Within ωB97M-V//ωB97X-D3(BJ), the gas-phase dissociation MgCpPh⁺ → MgPh + Cp⁺ (remark: not checked against measurements) is found to have a dissociation energy at 0 K of 4.18 eV.
Within PBEsol on rescaled r2SCAN geometries, a freestanding 0.96-nm-diameter nanowire oriented along the [110] direction of ruthenium monosilicide [Pm-3m] (24 atoms/cell, cell formula Ru12Si12, 300 K, I ∥ wire axis) (remark: not checked against measurements) is found to have a ballistic conductance (Fermi level shifted by -0.2 eV) of 7.22 G₀, a ballistic conductance (Fermi level shifted by -0.1 eV) of 7.08 G₀, a ballistic conductance (Fermi level shifted by +0.1 eV) of 6.48 G₀ and a ballistic conductance (Fermi level shifted by +0.2 eV) of 5.90 G₀.
C_O–Sn_In in bixbyite indium oxide [Ia-3] (charge 0, spin 1/2, on the In site with 6 O at a mean 2.18 Å, about C1 symmetry, nucleus: O with 4 In at 2.12 to 2.32 Å, 2.98 Å from the atom with the most spin) was studied in HSE, where its principal ¹⁷O hyperfine value (smallest in size) equals -11.0 MHz, its principal ¹⁷O hyperfine value (middle in size) equals -11.9 MHz, its principal ¹⁷O hyperfine value (largest in size) equals -36.2 MHz and its core-polarization part of the isotropic ¹⁷O hyperfine coupling equals 6.41 MHz.
Interstitial Os (Os_i) diffusion in zirconium diboride [P6/mmm] was studied in RPBE on r2SCAN geometries (remark: not checked against measurements), where its migration barrier (within the (001) plane) equals 3.16 eV, its upper bound on the migration barrier (in all three dimensions) equals 3.67 eV, its energy of the true interstitial above the lowest form, where it takes a host atom's site equals 2.64 eV and its migration barrier as a true interstitial, never resting on a host atom's site equals 0.76 eV.
An O atom (neighbours Ga at 1.90 Å (which has 4 O), In at 2.12 Å (6 O), In at 2.17 Å (6 O), In at 2.26 Å (6 O)) in amorphous In-Ga mixed oxide with a molar In-to-Ga ratio of 2:1 (sample 6, generated by quenching, no defect introduced, smeared by 1 eV, energy axis anchored to the peak position measured for ZnO) was studied in r2SCAN with half a core hole (remark: such values missed their lab check; a learned potential made the glass), where its onset of the O K-edge absorption (where the cross-section reaches 0.25 Mb) equals 532.76 eV, its centroid of the O K-edge absorption (over 528 to 548 eV) equals 538.95 eV, its peak energy of the O K-edge absorption (1st of 3 peaks) equals 534.5 eV, its peak energy of the O K-edge absorption (2nd of 3 peaks) equals 538.6 eV and its peak energy of the O K-edge absorption (3rd of 3 peaks) equals 543.6 eV.
B migration along the Σ9 (221)[1-10] symmetric tilt GB of bcc W was studied in RPBE (remark: the same calculation in r2SCAN missed its lab check), where its migration barrier of the interstitial B (along [1-10]) equals 1.11 eV and its migration barrier of the interstitial B (along [11-4]) equals 2.12 eV.
A C atom (bonded to H and 2 C, and to 2 Co of the surface; one of 2 alike) of intact adsorbed thiophene on clean Co(0001) (adsorbate coverage of 1.19 per nm²) was studied in RPBE ΔSCF on r2SCAN+rVV10 geometries (remark: its lab check passed, but had no case like this; at best metastable, as a reacted form is lower), where its core-level C 1s binding energy (from the Fermi level, calibrated to one measured line) equals 284.63 eV.
An O atom (bonded to C and Hf, and to Al of the surface) of intact adsorbed Hf(MeCp)2Me(OMe) on OH-terminated amorphous Al2O3 (7.2 OH nm⁻²) (adsorbate coverage of 0.45 per nm²) was studied in PBEsol ΔSCF on r2SCAN+rVV10 geometries (remark: its lab check passed, but had no case like this; one small patch, and a learned potential made the glass; the surface is metastable, as it has a lower form; a bond of the surface opens), where its core-level O 1s binding energy (from the vacuum level of the adsorbate-free surface, calibrated to one measured line) equals 536.82 eV and its core-level O 1s binding-energy shift (relative to the substrate's own line) equals 0.78 eV.
The W_i defect in trigonal tellurium [P3121] (μi = μi(pure element) for every species) was studied in HSE (remark: an unsure finite-size correction; a lower state may be missing; a hybrid suits this metal reservoir poorly; not checked against measurements), where its most stable charge with Fermi level in mid gap equals 1 e.
Within RPBE at r2SCAN's lattice, N_O–Si_Al in rhombohedral lanthanum aluminate (charge state +1, C1 symmetry) is found to have a mean distance from Si to 5 O neighbours (for the defect's Si) of 1.825 Å and a bond length N-Si (at the defect) of 1.833 Å.
Within LDA + Kubo-Greenwood on PBEsol geometries, randomly distributed substitutional Al on Ni sites in trinickel aluminide [Pm-3m] (defect site fraction 2.9/100 overall, 4% on Ni sites, FM initial guess, static ions, mean over x, y and z, σ = σ_↑ + σ_↓) (remark: the extrapolation to zero broadening is over 20% unsure; may be somewhat high, as the method gives the perfect crystal a resistivity too; spin mixing could raise it; spin-orbit coupling, which is left out, would probably raise it; any ferromagnetism of this host is weak, and may not be real) is found to have a residual resistivity of 24.1 μΩ cm and a residual resistivity per defect concentration of 8.4 μΩ cm per % of sites.
Within GGA-PBEsol, polar orthorhombic Hf0.25Zr0.75O2 (space group 29) with a cation-site Ti fraction of 6.25% (zero stress, one Zr23Hf7Ti2O64 SQS supercell, coherent switching, oxygen moving across the cation planes, Pbcm pathway) (remark: the same calculation in r2SCAN+rVV10 missed its lab check; real films switch at far lower fields) is found to have an intrinsic coercive field from the path's steepest slope (forward) of 14.2 MV/cm and an intrinsic coercive field from the path's steepest slope (backward) of 14.2 MV/cm.
Mn on Si's site in zinc-blende SiGe [F-43m] (an ordered alloy, charge -1, spin 2, about Cs symmetry) was studied in HSE (remark: may be spin-contaminated), where its net spin on all the Ge atoms equals -0.41 electrons, its net spin on all the Mn atoms equals 4.46 electrons and its net spin on all the Si atoms equals -0.06 electrons.
Within r2SCAN+rVV10, the removal of one surface atom as RuF5(g) on ruthenium (10-10) surface, bare before adsorption, with 6.5 × 10¹⁴ F atoms/cm² adsorbed (0.92 nm² surface cell) (remark: not checked against measurements; an upper bound; its electronic state is in doubt; r2SCAN+rVV10's magnetism here may be an artefact) is found to have a removal energy (at the easiest site found, with any ligands taken from the surface) of 8.45 eV.
Within PBEsol on r2SCAN geometries, the neutral Va_Zr defect in zirconium disilicide [Cmcm] (element-rich limits at μi = μi(pure element) or where a vacancy formation energy reaches zero, other compounds neglected) (remark: not checked against measurements) is found to have a formation energy (Zr-rich) of 3.58 eV and a formation energy (Si-rich) of 1.30 eV.
Within B3LYP-D4/C-PCM, TS2 for Si–N bond cleavage in SiF3–NHSiF3 (silicon nitride cluster model) by HF2⁻ in water (3 further explicit waters, etchant at 1 mol/L, associative path; at this point: 2 H transfers) is found to have a Si-N distance (bond to the leaving group) of 1.740 Å and a magnitude of the imaginary frequency of 510 cm-1.
Within HSE, La on Zr's site next to interstitial H in HfZrO4 [Pc] (polar orthorhombic phase, Hf and Zr in alternate (001) planes, charge +1, spin 1/2, about C1 symmetry, nucleus: Zr with 7 O at 2.02 to 2.27 Å, 2.12 Å from the atom with the most spin) (remark: a lower, rearranged state exists) is found to have a quadrupole coupling eQVzz/h of ⁹¹Zr of 36.8 MHz, a field-gradient asymmetry η of 0.78, a net spin on the atom (in its Voronoi cell) of -0.013 electrons, a net s spin on the atom (in its PAW sphere) of -0.003 electrons and a net d spin on the atom (in its PAW sphere) of -0.010 electrons.
a Ge dangling bond (backed by two Ge and one Si) with added OH near the interface of SiO2 on relaxed Si0.25Ge0.75(001) (0.5 Å into the Si0.25Ge0.75 from interface 2) was studied in HSE (remark: one site in one model; the site was built around H, so may be tight; a lower structure may be missing; not checked against measurements), where its passivation reaction energy (negative if exothermic) exchanging atoms with O2 molecules and H2 molecules (Fermi level at mid-gap of Si0.25Ge0.75) equals -2.94 eV and its passivation reaction energy (negative if exothermic) from H2O, releasing 1/2 H2 (Fermi level at mid-gap of Si0.25Ge0.75) equals -0.33 eV.
Within GGA-PBEsol, grain boundary diffusion of Ta along the Σ5 (210)[001] symmetric tilt grain boundary in fcc Rh (remark: the same calculation in r2SCAN missed its lab check) is found to have a migration barrier of the pair of substitutional Ta and a vacancy on Rh sites (along [001]) of 1.36 eV, a migration barrier of the pair of substitutional Ta and a vacancy on Rh sites (along [1-20]) of 1.66 eV, a migration barrier of the Ta interstitial or interstitialcy (along [001]) of 1.40 eV and a migration barrier of the Ta interstitial or interstitialcy (along [1-20]) of 1.72 eV.
the outward H diffusion step at the CoSi2(110) surface terminated by Co and Si (most weakly bound atom of a 9.9 atoms/nm² H adlayer (8 per cell), the rest remaining adsorbed, from its most stable site at a depth of 2.15–4.3 Å to its most stable subsurface site within 2.15 Å of the surface) was studied in BEEF-vdW on rescaled rev-vdW-DF2 geometries (remark: not checked against measurements), where its overall barrier (without zero-point energy) equals 0.21 eV.
Within HISS, missing O atom with 2 H atoms added, near the boundary of amorphous HfO2 on amorphous SiO2 (within non-crystalline HfO2, 2.0 Å from interface no. 1) (remark: one site in one model; a nearby site is lower; a lower state of another sort isn't counted; not checked against measurements) is found to have a binding energy (positive if bound) relative to 2 free H atoms (charge +1 before and after) of 4.09 eV.
Within r²SCAN, the 12 non-hydroxyl O atoms (those within 4 Å of the defect) at interstitial H (charge +1; as a hydroxyl; nearest metals Zn at 2.3 Å, Zn at 2.5 Å, In at 2.7 Å, In at 2.7 Å and In at 2.7 Å) in amorphous In-Zn oxide (In:Zn = 1:2) (remark: not checked against measurements; a learned potential made the glass; without the cell's charged background, about 0.2 eV higher per unit of positive charge) is found to have a mean initial-state O 1s binding-energy shift (relative to the same atoms without the defect) of 0.16 eV.
Within HSE, the Ni_Hf defect in m-hafnium oxide (-2 charge state with 2 unpaired e⁻) is found to have a distance from Ni to O (the 4th nearest O) of 2.18 Å, a stretching force constant between Ni and O (the 4th nearest O) of -0.2 eV/Å², a distance from Ni to O (the 5th nearest O) of 2.24 Å, a stretching force constant between Ni and O (the 5th nearest O) of -1.2 eV/Å², a distance from Ni to O (the 6th nearest O) of 2.28 Å and a stretching force constant between Ni and O (the 6th nearest O) of -1.2 eV/Å².
Within r²SCAN, an In atom (bonded to 6 O; to 5 O without the defect; 3.76 Å from the defect) at an O vacancy holding one H (charge -1; as H on metal; the missing O was bonded to 3 In; nearest metals In at 2.1 Å, In at 2.2 Å, In at 2.3 Å, Zn at 3.1 Å and Zn at 3.2 Å) in amorphous In-Zn mixed oxide with a molar In-to-Zn ratio of 1:1 (remark: not checked against measurements; a learned potential made the glass; it may ionize in a larger cell; metals trap two of the electrons, and in HSE06 such forms are almost never as stable as charge +1; without the cell's charged background, about 0.2 eV higher per unit of positive charge; with the core hole its sign may differ) is found to have an initial-state In 1s binding-energy shift (relative to its element's mean in the defect-free film) of 0.10 eV and an initial-state In 1s binding-energy shift (relative to the same atom without the defect) of -0.21 eV.
gaseous SnCl3(NHMe) (name: trichloro(methylamido)tin) was studied in binary-encounter-Bethe (BEB) theory on G0W0 levels//ωB97X-D3(BJ) (remark: not checked against measurements), where its total electron-impact ionization cross section at 100 eV equals 18.1 Å², its total electron-impact ionization cross section at 200 eV equals 13.9 Å², its total electron-impact ionization cross section at 500 eV equals 7.99 Å² and its total electron-impact ionization cross section at 1000 eV equals 4.79 Å².
Within r²SCAN, an N dangling bond (backed by three Ga) near the interface of Si3N4 on GaN(1-100) (interface 1, 0.8 Å on the GaN side, EF = EV of GaN, μ referenced to H2 molecules) (remark: one site in one model; not checked against measurements) is found to have a formation energy from the H-passivated site (charge -1) of 3.44 eV.
Within r2SCAN+rVV10, the etch reaction 1/2 Ga2O3(s) + 3 HCl(g) + CH3CN(g) → GaCl3(CH3CN)(g) + 1.5 H2O(g) of bulk solid Ga2O3 [C2/m] is found to have an overall reaction energy per atom removed of -0.93 eV.
Within RPBE//r2SCAN+rVV10, the etch reaction CuCl(s) + H(Me2amd)(g) → Cu(Me2amd)(g) + HCl(g) (Me2amd = N,N'-dimethylacetamidinate) of bulk solid CuCl [F-43m] (remark: only r2SCAN+rVV10 has a lab check's verdict) is found to have an overall reaction energy per atom removed of 2.38 eV.
The etch reaction SrF2(s) + 2 NH3(g) → SrF2(NH3)2(g) of bulk solid SrF2 [Fm-3m] was studied in r2SCAN+rVV10, where its overall reaction energy per atom removed equals 2.95 eV.
Within HSE, O_i near the SiO2/Si3N4 interface (z = 3.0 Å into a-SiO2 (z = 0 at interface 1), nearest bonded atoms 2 Si at q = 0 and 2 Si at q = -2) (remark: one site in one model; a metastable level; not converged with the cell's size; its depth differs with its charge; this method missed its lab check; includes rebonding) is found to have a vertical level above valence band of amorphous Si3N4 (charge -1 to -2) of 4.37 eV, a relaxation energy after the vertical transition (charge -1 to -2) of 2.79 eV and a mass-weighted displacement ΔQ between the charge states (-1/-2) of 20.8 amu^½ Å.
Ti substituting for Sc at the coincidence interface of Al3Sc(111) with N-terminated TiN(111) (substituting on the most compressed Sc site, one solute atom per 0.87 nm², matched at 1:4 surface cells, rotated by 0°, TiN strained by -3.4% and -3.4%) was studied in r²SCAN (remark: not checked against measurements; an idealized interface, with no sites tried inside the TiN), where its segregation energy from a substitutional site in bulk Al3Sc (negative if bound) equals -0.02 eV.
Within r²SCAN, Y_i in Si-rich a-SiN:H with 13 at.% H (q = +3, average of the lowest-energy sites of the cells) (remark: this method missed its lab check; the glass is a bond-switching model) is found to have a distance from Y to its nearest atom of 2.32 Å.